First-principles data

crystal	method	interface energy [J/m²]
Hf3Rh5/ZnO (0001) stack	DFT (r2SCAN)	-1.32
Nb4N5 on BAs(001)	DFT (r2SCAN)	1.22